{"formula": "ScHf₅Ir₆", "sg": "Immm, no. 71", "xc": "r2SCAN", "mean atoms-in-molecules (AIM) basin volume for Sc [Å3]": 10.0, "mean atoms-in-molecules (AIM) basin volume for Hf [Å3]": 12.3, "mean atoms-in-molecules (AIM) basin volume for Ir [Å3]": 22.6}
{"formula": "CdZr₂TeO₈", "sg": "Cmmm, no. 65", "xc": "r2SCAN", "energy offset between the first and second valence bands [eV]": 0.19}
{"formula": "Rb₂ZnI₄", "sg": "P2₁/m, no. 11", "xc": "r2SCAN+rVV10", "hydrostatic pressure coefficient of the energy gap [meV/GPa]": -83.6, "calculated band gap volume deformation potential [eV]": 0.96, "calculated direct-gap volume deformation potential aV [eV]": 0.96, "hydrostatic bulk modulus [GPa]": 11.5}
{"formula": "KAgPO₄", "sg": "Pna2₁, no. 33", "xc": "r2SCAN shifted to the HSE06 gap", "RI at 589 nm (along a)": 3.00, "b-axis refractive index at 589 nm": 1.74, "refractive index along the c axis at 589 nm": 1.09}
{"formula": "Ti5WSn2", "sg": "I4/mmm", "xc": "r2SCAN", "principal component of the electric field gradient at the tungsten site [×10²¹ V/m²]": 24.1, "asymmetry parameter of the electric field gradient at W": 0.00, "principal component of the electric field gradient at the tin site [×10²¹ V/m²]": -8.06, "asymmetry parameter of the electric field gradient at Sn": 0.00}
{"formula": "Li6NiH8", "sg": "Fm-3m", "xc": "r2SCAN shifted to the HSE06 gap", "direct absorption coefficient at 589 nm [per μm]": 0.056, "theoretical maximum power conversion efficiency of a 0.5 μm thick solar cell from direct absorption [%]": 11.3}
{"formula": "LaIn₇", "sg": "Fm-3m, no. 225", "xc": "r2SCAN", "imaginary part of the interband dielectric function at 0.5 eV": 172, "imaginary part of the interband dielectric function at 0.75 eV": 90, "imaginary part of the interband dielectric function at 1 eV": 47, "imaginary part of the interband dielectric function at 1.25 eV": 39, "imaginary part of the interband dielectric function at 1.5 eV": 36, "imaginary part of the interband dielectric function at 2 eV": 19}
{"formula": "Y₂ScAl", "sg": "P4mm, no. 99", "xc": "r2SCAN", "highest spin moment in any atom-centred sphere [Bohr magnetons]": 0.20}
{"formula": "RhPd₃In₄", "sg": "P4/mmm, no. 123", "xc": "r2SCAN", "ωp [eV]": 6.09, "root-mean-square Fermi velocity [×10⁵ m/s]": 8.10, "figure of merit ρ0λ [×10⁻¹⁶ Ω m²]": 11.5, "minimum plasma energy ħω_p [eV]": 5.94, "maximum plasma energy ħω_p [eV]": 6.16, "ρ × λ (best axis) [×10⁻¹⁶ Ω m²]": 10.9}
{"formula": "SrMgRh", "sg": "P-62m, no. 189", "xc": "r2SCAN", "resistivity × MFP, worst axis [×10⁻¹⁶ Ω m²]": 26.9}
{"formula": "Ca₂CrSbO₆", "sg": "P2₁/m, no. 11", "xc": "r2SCAN+U", "shear modulus G [GPa]": 97.5, "elastic modulus [GPa]": 246, "Poisson's coefficient ν": 0.26, "ρ_calc [g/cm3]": 5.05, "hydrostatic bulk modulus [GPa]": 172, "universal anisotropy index (5G_V/GR + KV/KR − 6)": 0.08}
{"formula": "LaRhIrSnP", "sg": "P4/nmm", "case": "119Sn Mössbauer spectrum", "xc": "r2SCAN", "Sn IS vs. CaSnO₃ or SnO₂ [mm/s]": 1.58, "Sn quadrupole splitting [mm/s]": 0.27, "principal component of the electric field gradient at the tin site [×10²¹ V/m²]": -3.31, "asymmetry parameter of the electric field gradient at Sn": 0.00}